DFT results

orthorhombic Zr2NbCo4Ge2Si2 (Immm, #71) by r2SCAN → total magnetic moment per atom 0.26 μ_B/atom
orthorhombic Tl4Ru4O13 (Pmma, #51) by r2SCAN → ΔEf -1.06 eV per atom